Calculated properties

amorphous InGaZnO$_{4}$ quenched at 3 K/ps, O atom (bonded to 4 In; 2.64 Å from the defect) at interstitial H (charge -1; as H on metal; nearest metals In at 1.8 Å, Ga at 2.1 Å, Ga at 2.6 Å, Ga at 2.8 Å and Ga at 2.8 Å) by r2SCAN meta-GGA (remark: such values missed their lab check; a learned potential made the glass; usually not the lowest form at this charge; includes a lasting rearrangement of the glass) => quadrupole coupling C_Q of ¹⁷O 3.30 MHz, field-gradient asymmetry η 0.39
a-In–Ga–Zn–O with cation ratio In:Ga:Zn = 4:2:3, O atom (bonded to 2 In and 2 Zn; 3.02 Å from the defect) at an O vacancy holding one H (charge +1; as H on metal; the missing O was bonded to 2 In and 1 Ga; nearest metals Ga at 1.6 Å, In at 2.1 Å, In at 2.9 Å, In at 3.1 Å and Ga at 3.2 Å) by r2SCAN meta-GGA (remark: such values missed their lab check; a learned potential made the glass) => quadrupole coupling C_Q of ¹⁷O -3.33 MHz, field-gradient asymmetry η 0.62
a-In–Ga–Zn–O with cation ratio In:Ga:Zn = 1:3:6, O atom (bonded to 2 In and 2 Zn; 3.97 Å from the defect) at an O vacancy (charge 0; the missing O was bonded to 1 Ga and 3 Zn; nearest metals Zn at 1.5 Å, Ga at 1.5 Å, Zn at 2.0 Å, Zn at 2.3 Å and Zn at 3.4 Å) by r2SCAN meta-GGA (remark: such values missed their lab check; a learned potential made the glass) => quadrupole coupling C_Q of ¹⁷O -2.48 MHz, field-gradient asymmetry η 0.71
amorphous In-Ga-Zn oxide (In:Ga:Zn = 2:1:2), O atom (bonded to 1 In, 1 Ga and 2 Zn at 1.90 to 2.18 Å), defect-free, quenched sample 1 by LAK on r²SCAN geometries (remark: such values missed their lab check; a learned potential made the glass) => quadrupole coupling C_Q of ¹⁷O -2.61 MHz
amorphous ternary oxide containing gallium and zinc in a mole ratio of 1 to 1, O atom (bonded to 1 Ga and 2 Zn; 2.96 Å from the defect) at an O vacancy holding one H (charge +1; as H on metal; the missing O was bonded to 2 Ga and 2 Zn; nearest metals Zn at 1.8 Å, Zn at 2.0 Å, Ga at 2.5 Å, Zn at 3.0 Å and Ga at 3.0 Å) by LAK on r²SCAN geometries (remark: such values missed their lab check; a learned potential made the glass) => quadrupole coupling C_Q of ¹⁷O 4.60 MHz
a-In–Ga–Zn–O with cation ratio In:Ga:Zn = 1:3:2, O atom (bonded to 1 In and 2 Ga; 3.98 Å from the defect) at an O vacancy holding one H (charge +1; as H on metal; the missing O was bonded to 1 Ga and 3 Zn; nearest metals Ga at 1.7 Å, Zn at 2.1 Å, Zn at 2.1 Å, Zn at 2.3 Å and Ga at 3.0 Å) by HSE06 on r²SCAN geometries (remark: such values missed their lab check; a learned potential made the glass) => quadrupole coupling C_Q of ¹⁷O 4.94 MHz
a-In–Ga–Zn–O with cation ratio In:Ga:Zn = 2:1:1, O atom (bonded to 2 In and 1 Ga; 3.16 Å from the defect) at an O vacancy (charge 0; the missing O was bonded to 1 In, 1 Ga and 2 Zn; nearest metals In at 1.5 Å, Ga at 1.8 Å, Zn at 1.8 Å, Zn at 2.8 Å and Ga at 3.7 Å) by r2SCAN meta-GGA (remark: such values missed their lab check; a learned potential made the glass) => quadrupole coupling C_Q of ¹⁷O 4.51 MHz, field-gradient asymmetry η 0.42
amorphous ternary oxide containing indium and zinc in a mole ratio of 1 to 3, O atom (bonded to 1 In and 3 Zn; 3.25 Å from the defect) at interstitial H (charge +1; as a hydroxyl; nearest metals Zn at 2.2 Å, Zn at 2.3 Å, In at 2.7 Å, In at 2.8 Å and Zn at 2.9 Å) by LAK on r²SCAN geometries (remark: such values missed their lab check; a learned potential made the glass) => quadrupole coupling C_Q of ¹⁷O -1.19 MHz